Simulation summary

We ran GGA-PBEsol on Sr3Au4Al4 in I-43m and found that its total magnetic moment per atom is 0.0 Bohr magnetons per atom.
We ran r2SCAN+rVV10 on arsenopyrite (iron arsenic sulfide) and found that its total magnetic moment per atom is 0.0 Bohr magnetons per atom.
When HgGa2Te2 in R-3m is calculated with vdW-DF3-opt2, the total magnetic moment per atom is 0.0 Bohr magnetons per atom.
We ran r²SCAN on BaPdO2 in #63 and found that its total magnetic moment per atom is 0.0 Bohr magnetons per atom.